Computed values

[r2SCAN+U] CsBaMnO₄ (Pnma, No. 62): theoretical bandgap energy = 2.08 eV
[r2SCAN+rVV10] Ba3Sc2O5Br2 (I4/mmm): modulus of rigidity = 41.5 GPa, elastic modulus = 103 GPa, transverse contraction ratio = 0.24, volumetric mass density = 5.43 g cm⁻³, bulk modulus = 59.7 GPa, elastic anisotropy index Aᵁ = 1.2